Calculated properties

According to r2SCAN, PtCuAg2O4 (space group P2/m) has a volumetric mass density of 8.50 g/cc, an energy relative to the most stable decomposition products of -7 meV/atom and an atomization energy per atom of 3.84 eV atom⁻¹. According to r2SCAN, OsCsF6 (space group R-3) has a maximum atomic magnetic moment μ_max of 1.42 Bohr magnetons, a magnetisation μ_0M of 0.00 T and a FM stabilisation energy against the most favourable competing order of -1 meV per magnetic atom. At the PBE level, InTa3 (space group Pm-3n) shows a volumetric mass density of 14.45 g/cc, an atomization energy per atom of 6.54 eV atom⁻¹ and a DOS(E_F) of 1.71 per eV per atom. At the r2SCAN+rVV10 level, CuC2NH2I (space group P-1) shows a net spin moment of 0.00 μ_B/atom. According to r2SCAN+rVV10, SnP4F2 (space group Pm) has an ε(0) of 14.0. According to r2SCAN with independent particles and G0W0's gap, BeSiO3 (space group Aem2) (gap: G0W0, wavelength: 160, thickness: 500) has a variation of the optical absorption onset with polarisation of 0.15 eV, an abs. coeff. (160 nm) of 0.00 per μm, an ε_∞ (IPA) of 2.31 and a reciprocal dispersive power of 121.3. According to r2SCAN, Al2Gd3CN3 (space group R3m) has a maximum atomic magnetic moment μ_max of 6.98 Bohr magnetons, a magnetisation μ_0M of 0.00 T, an abs(P(E_F)) of 0.0 % and a FM stabilisation energy against the most favourable competing order of -14 meV per magnetic atom. According to PBE, Mn3GeO6 (space group R3) has a maximum atomic magnetic moment μ_max of 3.87 Bohr magnetons, a magnetisation μ_0M of 0.00 T and a FM stabilisation energy against the most favourable competing order of -122 meV per magnetic atom. At the PBE level, BiTlSe2 (space group R-3m) shows a calculated difference between the minimum direct gap and the fundamental band gap of the freestanding monolayer of 0.36 eV, a monolayer ionization potential of 5.11 eV, a vacuum level offset ΔE_vac between the two sides of an isolated layer of 1.69 eV, a calculated bulk-to-monolayer band-gap widening of 0.50 eV and a net magnetic moment per unit area of a freestanding monolayer of 0 μB per nm². According to r2SCAN, Zr5Sb4 (space group P63/mcm) (remark: the crystal is unstable) has an exothermicity of the F2 uptake reaction of 9.88 eV per molecule. At the r2SCANh level, chalcopyrite Ga2AsP (space group I-42d) shows a calculated smallest direct gap of 2.20 eV, a volumetric mass density of 4.77 g/cc and an energy relative to the most stable decomposition products of 5 meV/atom. Experimentally, GaP0.5As0.5 (alloy, F-43m) has a smallest direct gap of 2.04 eV (polycrystal, 1e+17 carriers per cm³, 300 K, electroreflectance). According to r2SCAN+rVV10, KZnBi (space group P4/nmm) has a cell volume per atom of 29.9 Å³/atom.